Computed values

- HfTaNbC3 [I4mm], W substituting for Nb, 1 in 5: r²SCAN unit-cell edge length a 3.192 Å, c 13.53 Å, average distance from the dopant site to its 6 nearest neighbors 2.241 Å, volume change per atom -0.628 %
- MgCdZn2O4 [Pm], In substituting for Zn (site 2 of 2), 25% In: PBEsol unit-cell edge length a 5.494 Å, length of lattice vector b 3.359 Å, c 5.848 Å, average distance from the dopant site to its 4 nearest neighbors 2.094 Å, volume change per atom 4.817 %
- MgCa2Li [Fm-3m, No. 225], substitutional Sr impurity at the Ca site, 1 in 16: PBE unit-cell edge length a 7.982 Å, average distance from the dopant site to its 8 nearest neighbors 3.524 Å, volume change per atom 1.094 %
- ordered Sn0.5Ge2.5N4 [R-3m, No. 166], substitutional Ga impurity at the Ge site (4-fold site), 10% Ga: PBE unit-cell edge length a 5.988 Å, c 14.76 Å, average distance from the dopant site to its 4 nearest neighbors 1.988 Å, volume change per atom 0.713 %